Simulation summary

We ran optPBE-vdW on aluminum substituting for germanium (next to 4 Sn) in SnGe2 [#119] (on 1 of 20 sublattice sites) (remark: doubtful: it includes the strain energy of another functional's geometry) and found that its substitution energy is 0.2 eV.
When tellurium substituting for zinc in LiNbO3-type zinc metagermanate (on 1 of 8 sublattice sites) is calculated with hybrid DFT (HSE06) (remark: doubtful: two programs disagree under PBEsol), the substitution energy is 5.9 eV.
When sulfur substituting for selenium in Ba2Ag2NiO2Se2 [#139] (on 1 of 8 sublattice sites) is calculated with hybrid DFT (HSE06) (remark: doubtful: it includes the strain energy of another functional's geometry), the substitution energy is 0.2 eV.
When Bi substituting for S in Mg2CuInS4 [I-42m] (1 in 16) is calculated with DFT (PBEsol) (remark: doubtful), the substitution energy is 3.3 eV.